Task: estimate the r2SCAN+rVV10 result for the reaction MoCl5 → MoCl4* + Cl* (dissociative adsorption) on clean Si(100)-p(2×2) with buckled dimers (1.18 nm² supercell) (remark: an electron probably moves on adsorption; the surface has already gained unpaired spins).
Answer: zero-point correction to the adsorption energy before reaction 0.04 eV